Calculated properties

Within optB88-vdW//rev-vdW-DF2, CH3CH2O* → CH3CHO* + H* on Mo(110) (remark: not checked against measurements) is found to have a reaction energy with each species adsorbed separately of -0.01 eV.
The reaction SiH3(nBu) → SiH2(nBu)* + H* (SiH3(nBu) = butylsilane) on clean W(110) surface (1.13 nm² supercell) was studied in rev-vdW-DF2//r2SCAN+rVV10 (remark: not checked against measurements), where its reaction energy to the adsorbed products relative to the separated reactants (annealed surface) equals -3.27 eV.
Within rev-vdW-DF2, the reaction BH2N(C(CH3)(NCH3))(CH3)* → Me-amd* + BH2* on Ru(10-15) (Me-amd: N,N'-dimethylacetamidinate) (remark: not checked against measurements) is found to have a reaction energy with each species adsorbed separately of -0.25 eV.
The ligand transfer O* + SO2Cl2 → O-SO2Cl* + Cl*, which hands Cl to a top Hf atom (originally bonded to 6 O) on bare monoclinic HfO2(-111) (1.31 nm² cell) was studied in rev-vdW-DF2//r2SCAN+rVV10 (remark: not checked against measurements; the ligand ends on another atom), where its reaction energy from the separated reactants to the product equals -2.02 eV and its reaction energy from the separated reactants to the product, at the best site found equals -2.82 eV.
Within r2SCAN+rVV10//rev-vdW-DF2, CH3C(CH3)NH2* → CH3C(CH2)NH2* + H* on Rh(111) (remark: not checked against measurements; the slab's lower magnetic state isn't used) is found to have a reaction energy with each species adsorbed separately of -0.31 eV.
the reaction COOH* → CO* + OH* on Co/Si-terminated CoSi(100) was studied in r2SCAN+rVV10//rev-vdW-DF2 (remark: not checked against measurements; the energy of spin polarization is rev-vdW-DF2's; the slab's lower magnetic state isn't used), where its reaction energy with each species adsorbed separately equals -1.24 eV.
The reaction SiMe3(NMe2) → SiC5H15N(H)* (in which the surface's O-H bond parts, with what it took from the surface in brackets; SiMe3(NMe2) = (dimethylamino)trimethylsilane) on a-WO3 surface (4.1 OH nm⁻²) representing the native oxide of tungsten (1.46 nm² supercell) was studied in HSE06-D3(BJ)//r2SCAN+rVV10 (remark: not checked against measurements; one patch of a glass that a learned potential made), where its ΔE_rxn (separated reactants → adsorbed products) equals -1.91 eV.
Within RPBE//rev-vdW-DF2, the surface step RhCl* + H* → Rh* + HCl* on RhAl(110) terminated by both Al and Rh (remark: this method puts whole depositions too far uphill) is found to have a reaction energy with each species adsorbed separately of 1.10 eV.
Within HSE06-D3(BJ)//r2SCAN+rVV10, the reaction O-H* + Ti(NMe2)4 → O-Ti(NMe2)3* + HNMe2 (Ti(NMe2)4 = tetrakis(dimethylamido)titanium) at a full inhibitor layer of bis(dimethylamino)dimethylsilane (bound by SiMe2(NMe2)2 + H* → SiC4H12N* + C2H7N; 2.1 per nm²) on amorphous SiO2 with 4.1 OH per 100 Å² of surface (1.45 nm² supercell) (remark: not checked against measurements; one patch of a glass that a learned potential made; the slab has a lower form) is found to have a ΔE_rxn (separated reactants → adsorbed products) of -0.44 eV and a reaction energy from the separated reactants to the separated products of -0.60 eV.
Within optB88-vdW//r2SCAN+rVV10, the reaction [C6H5S]* + Ru(EtCp)2 → EtCp* + [C6H5S]Ru(EtCp) (Ru(EtCp)2 = bis(ethylcyclopentadienyl)ruthenium) at a full inhibitor layer of benzenethiol (bound by PhSH → C6H5S* + ½ H2; 5.4 per nm²), less one molecule per cell, on bare Cu(111) (1.48 nm² cell) (remark: not checked against measurements; the separated products may be too high) is found to have a reaction energy from the separated reactants to the separated products of 2.36 eV.
Within rev-vdW-DF2, the formation of surface-bound C6H6 and H from adsorbed cyclo[CH2CHCHCHCHCH] on Ir(211) (remark: not checked against measurements) is found to have a reaction energy with each species adsorbed separately of -0.47 eV.
the reaction Al(N(CH3)2)2Cl* → Al(N(CH3)2)Cl* + N(CH3)2* on Al/Ni-terminated NiAl(110) was studied in RPBE//rev-vdW-DF2 (remark: this method puts whole depositions too far uphill), where its reaction energy with each species adsorbed separately equals 0.51 eV.